{"compound": "Hf2Au3", "space_group": "I4/mmm", "system": "(110) surface, 7.3 Å film", "method": "HISS", "mean density of states in a window of roughly ±0.2 eV centred on EF [states/eV per atom]": 0.524}
{"compound": "Bi3InSe6", "space_group": "Cmc21", "system": "(110) surface, 8.9 Å film", "method": "r2SCAN+D3(BJ)-ATM", "E_vac − E_CBM [eV]": 4.50}
{"compound": "ScNiP", "space_group": "Pnma", "system": "(001) surface, 7.0 Å film", "method": "DFT-PBEsol", "electron work function [eV]": 3.02}
{"compound": "Sr4PbSe5", "space_group": "I4/m", "system": "(100) surface, 9.8 Å film", "method": "DFT-PBEsol", "surface energy per unit area [J m⁻²]": 0.50}
{"compound": "Al2TeSeS3", "space_group": "No. 8", "method": "v2-sregTM", "harmonic mean of the directional hole effective masses [m_0]": 0.382}
{"compound": "Fe2BiSbO8", "space_group": "No. 71", "method": "DFT (LDA)", "remark": "not the ground state", "mean density of states in a window of roughly ±0.4 eV centred on EF [states/eV per atom]": 0.445, "spin polarization P close to the Fermi level [%]": -21.98, "highest spin magnetic moment among all atomic sites [Bohr magnetons]": 3.667}
{"compound": "(110)-oriented Ti4RhCo surface", "space_group": "No. 123", "system": "d_slab = 8.5 Å", "method": "DFT-PBEsol", "mean density of states in a window of roughly ±0.2 eV centred on EF [states/eV per atom]": 1.218, "highest spin magnetic moment among all atomic sites [Bohr magnetons]": 0.000}
{"compound": "TaNiAgAl", "space_group": "No. 216", "system": "manganese incorporated on the nickel sublattice, 1 out of 8", "method": "DFT-PBEsol", "ΔE_sub [eV]": 0.14}
{"compound": "Y3Zn4Al7", "space_group": "No. 2", "method": "vdW-DF-cx", "mean density of states in a window of roughly ±0.4 eV centred on EF [states/eV per atom]": 0.366}
{"compound": "CoPt3Ni2Al6", "space_group": "No. 12", "method": "BEEF-vdW", "remark": "not the ground state", "mean density of states in a window of roughly ±0.4 eV centred on EF [states/eV per atom]": 0.410, "spin polarization P close to the Fermi level [%]": -12.63, "highest spin magnetic moment among all atomic sites [Bohr magnetons]": 0.981}
{"compound": "GaAl5As3Sb3", "space_group": "No. 25", "system": "selenium incorporated on the antimony sublattice (site 1 of 3), 1 out of 6", "method": "DFT-PBEsol", "computed maximum bandgap in the neighbourhood of the Fermi energy [eV]": 0.639, "computed E_LUMO − E_HOMO [eV]": 0.000}
{"compound": "Ta4NbMo2C7", "space_group": "No. 8", "system": "chromium incorporated on the molybdenum sublattice (site 1 of 2), 1 out of 6", "method": "DFT-PBEsol", "mean density of states in a window of roughly ±0.4 eV centred on EF [states/eV per atom]": 0.400, "spin polarization P close to the Fermi level [%]": 3.80, "total spin magnetic moment of the cell [Bohr magnetons]": 1.652, "highest spin magnetic moment among all atomic sites [Bohr magnetons]": 1.631}
{"compound": "Pb2Ti3O8", "space_group": "C2/m", "method": "HISS", "computed minimum direct band gap [eV]": 3.875}
{"compound": "(101)-oriented PdFeOTe surface", "space_group": "No. 129", "system": "d_slab = 7.0 Å", "method": "HISS", "computed bandgap [eV]": 0.00}
{"compound": "Nb2Se", "system": "sheet", "method": "vdW-DF-cx", "electron work function [eV]": 3.98}
{"compound": "BaMg2AgSi", "space_group": "No. 107", "system": "neutral silver-site vacancy, 25-atom cell, chemical potentials of the pure elements", "method": "DFT-r2SCAN", "formation energy [eV]": 0.96}